Calculated properties

According to scalar-relativistic PBE0, a two-atom system of uncharged Xe and La in free space (energies in the center-of-mass system, classical scattering by the repulsive branch of the lowest state identified) (remark: not checked against measurements) has a σMT(E = 100 eV) of 6.88 Å², a σMT(E = 300 eV) of 4.12 Å², a σMT(E = 1000 eV) of 2.19 Å² and a σMT(E = 3000 eV) of 1.15 Å². At the scalar-relativistic Hartree-Fock level, an isolated pair of neutral Cl and I atoms (lowest electronic state found, classical scattering by the repulsive part of the potential, by centre-of-mass energy) (remark: not checked against measurements) shows a σMT(E = 100 eV) of 4.78 Å², a σMT(E = 300 eV) of 2.84 Å², a σMT(E = 1000 eV) of 1.41 Å² and a σMT(E = 3000 eV) of 0.676 Å². At the scalar-relativistic MP2 level, a two-atom system of uncharged Cl and Se in free space (energies in the center-of-mass system, classical scattering by the repulsive branch of the lowest state identified) (remark: not checked against measurements) shows a σMT(E = 100 eV) of 3.78 Å², a σMT(E = 300 eV) of 2.22 Å² and a σMT(E = 1000 eV) of 1.08 Å². According to scalar-relativistic CCSD(T), a two-atom system of uncharged V and Pb in free space (energies in the center-of-mass system, classical scattering by the repulsive branch of the lowest state identified) (remark: not checked against measurements; less sure, as one determinant describes the pair poorly) has a σMT(E = 100 eV) of 4.93 Å², a σMT(E = 300 eV) of 3.03 Å², a σMT(E = 1000 eV) of 1.64 Å² and a σMT(E = 3000 eV) of 0.883 Å². According to scalar-relativistic MP2, a two-atom system of uncharged S and Sb in free space (energies in the center-of-mass system, classical scattering by the repulsive branch of the lowest state identified) (remark: not checked against measurements) has a σMT(E = 100 eV) of 4.32 Å², a σMT(E = 300 eV) of 2.56 Å² and a σMT(E = 1000 eV) of 1.33 Å². At the scalar-relativistic LDA level, a two-atom system of uncharged Ar and Se in free space (energies in the center-of-mass system, classical scattering by the repulsive branch of the lowest state identified) (remark: not checked against measurements) shows a σMT(E = 100 eV) of 3.87 Å², a σMT(E = 300 eV) of 2.28 Å², a σMT(E = 1000 eV) of 1.11 Å² and a σMT(E = 3000 eV) of 0.537 Å². At the scalar-relativistic PBE0 level, a two-atom system of uncharged Te and Ba in free space (energies in the center-of-mass system, classical scattering by the repulsive branch of the lowest state identified) (remark: not checked against measurements) shows a σMT(E = 100 eV) of 6.52 Å², a σMT(E = 300 eV) of 3.99 Å², a σMT(E = 1000 eV) of 2.18 Å² and a σMT(E = 3000 eV) of 1.15 Å². According to scalar-relativistic MP2, a two-atom system of uncharged Co and Se in free space (energies in the center-of-mass system, classical scattering by the repulsive branch of the lowest state identified) (remark: not checked against measurements; less sure, as one determinant describes the pair poorly) has a σMT(E = 100 eV) of 3.57 Å². At the scalar-relativistic r2SCAN level, a two-atom system of uncharged Ne and Na in free space (energies in the center-of-mass system, classical scattering by the repulsive branch of the lowest state identified) (remark: not checked against measurements) shows a σMT(E = 100 eV) of 2.26 Å², a σMT(E = 300 eV) of 1.05 Å², a σMT(E = 1000 eV) of 0.438 Å² and a σMT(E = 3000 eV) of 0.172 Å². At the scalar-relativistic LDA level, a two-atom system of uncharged Ti and Ni in free space (energies in the center-of-mass system, classical scattering by the repulsive branch of the lowest state identified) (remark: not checked against measurements) shows a σMT(E = 100 eV) of 2.94 Å², a σMT(E = 300 eV) of 1.83 Å², a σMT(E = 1000 eV) of 1.00 Å² and a σMT(E = 3000 eV) of 0.518 Å². At the scalar-relativistic ωB97M-V level, an isolated pair of neutral Li and Al atoms (lowest electronic state found, classical scattering by the repulsive part of the potential, by centre-of-mass energy) (remark: not checked against measurements) shows a σMT(E = 100 eV) of 1.34 Å², a σMT(E = 300 eV) of 0.627 Å², a σMT(E = 1000 eV) of 0.202 Å² and a σMT(E = 3000 eV) of 0.0608 Å². According to scalar-relativistic CCSD(T), an isolated pair of neutral Si and Ga atoms (lowest electronic state found, classical scattering by the repulsive part of the potential, by centre-of-mass energy) (remark: not checked against measurements; less sure, as one determinant describes the pair poorly) has a σMT(E = 300 eV) of 1.80 Å², a σMT(E = 1000 eV) of 0.921 Å² and a σMT(E = 3000 eV) of 0.427 Å². At the scalar-relativistic Hartree-Fock level, a two-atom system of uncharged B and As in free space (energies in the center-of-mass system, classical scattering by the repulsive branch of the lowest state identified) (remark: not checked against measurements) shows a σMT(E = 100 eV) of 2.17 Å², a σMT(E = 300 eV) of 1.14 Å², a σMT(E = 1000 eV) of 0.519 Å² and a σMT(E = 3000 eV) of 0.206 Å². At the scalar-relativistic PBE0 level, a two-atom system of uncharged Li and Sc in free space (energies in the center-of-mass system, classical scattering by the repulsive branch of the lowest state identified) (remark: not checked against measurements) shows a σMT(E = 100 eV) of 1.65 Å², a σMT(E = 300 eV) of 0.758 Å², a σMT(E = 1000 eV) of 0.292 Å² and a σMT(E = 3000 eV) of 0.0998 Å². According to scalar-relativistic LDA, a two-atom system of uncharged C and Ba in free space (energies in the center-of-mass system, classical scattering by the repulsive branch of the lowest state identified) (remark: not checked against measurements) has a σMT(E = 100 eV) of 2.97 Å², a σMT(E = 300 eV) of 1.71 Å², a σMT(E = 1000 eV) of 0.802 Å² and a σMT(E = 3000 eV) of 0.351 Å². At the scalar-relativistic r2SCAN level, a two-atom system of uncharged Sb and I in free space (energies in the center-of-mass system, classical scattering by the repulsive branch of the lowest state identified) (remark: not checked against measurements) shows a σMT(E = 100 eV) of 5.99 Å², a σMT(E = 300 eV) of 3.79 Å², a σMT(E = 1000 eV) of 2.14 Å² and a σMT(E = 3000 eV) of 1.14 Å². According to scalar-relativistic MP2, a two-atom system of uncharged H and Ag in free space (energies in the center-of-mass system, classical scattering by the repulsive branch of the lowest state identified) (remark: not checked against measurements) has a σMT(E = 100 eV) of 1.02 Å², a σMT(E = 300 eV) of 0.512 Å², a σMT(E = 1000 eV) of 0.188 Å² and a σMT(E = 3000 eV) of 0.0600 Å². According to scalar-relativistic ωB97M-V, a single gas-phase pair of neutral Sn atoms (energies in the center-of-mass system, classical scattering by the repulsive branch of the lowest state identified) (remark: not checked against measurements) has a σMT(E = 100 eV) of 5.44 Å², a σMT(E = 300 eV) of 3.59 Å², a σMT(E = 1000 eV) of 2.05 Å² and a σMT(E = 3000 eV) of 1.11 Å². According to scalar-relativistic LDA, an isolated pair of neutral Ga and Lu atoms (lowest electronic state found, classical scattering by the repulsive part of the potential, by centre-of-mass energy) (remark: not checked against measurements) has a σMT(E = 100 eV) of 4.41 Å², a σMT(E = 300 eV) of 2.81 Å², a σMT(E = 1000 eV) of 1.61 Å² and a σMT(E = 3000 eV) of 0.904 Å². According to scalar-relativistic r2SCAN, a two-atom system of uncharged Cl and Tl in free space (energies in the center-of-mass system, classical scattering by the repulsive branch of the lowest state identified) (remark: not checked against measurements) has a σMT(E = 100 eV) of 4.51 Å², a σMT(E = 300 eV) of 2.77 Å², a σMT(E = 1000 eV) of 1.50 Å² and a σMT(E = 3000 eV) of 0.769 Å². At the scalar-relativistic PBE0 level, a two-atom system of uncharged Ag and Pb in free space (energies in the center-of-mass system, classical scattering by the repulsive branch of the lowest state identified) (remark: not checked against measurements) shows a σMT(E = 100 eV) of 5.81 Å², a σMT(E = 300 eV) of 3.84 Å², a σMT(E = 1000 eV) of 2.20 Å² and a σMT(E = 3000 eV) of 1.24 Å². According to scalar-relativistic Hartree-Fock, a two-atom system of uncharged He and Te in free space (energies in the center-of-mass system, classical scattering by the repulsive branch of the lowest state identified) (remark: not checked against measurements) has a σMT(E = 100 eV) of 1.84 Å², a σMT(E = 300 eV) of 0.925 Å², a σMT(E = 1000 eV) of 0.370 Å² and a σMT(E = 3000 eV) of 0.138 Å². According to scalar-relativistic Hartree-Fock, a two-atom system of uncharged S and I in free space (energies in the center-of-mass system, classical scattering by the repulsive branch of the lowest state identified) (remark: not checked against measurements) has a σMT(E = 100 eV) of 4.69 Å², a σMT(E = 300 eV) of 2.74 Å², a σMT(E = 1000 eV) of 1.37 Å² and a σMT(E = 3000 eV) of 0.653 Å². At the scalar-relativistic Hartree-Fock level, a two-atom system of uncharged Be and Kr in free space (energies in the center-of-mass system, classical scattering by the repulsive branch of the lowest state identified) (remark: not checked against measurements) shows a σMT(E = 100 eV) of 2.40 Å², a σMT(E = 300 eV) of 1.18 Å², a σMT(E = 1000 eV) of 0.496 Å² and a σMT(E = 3000 eV) of 0.187 Å².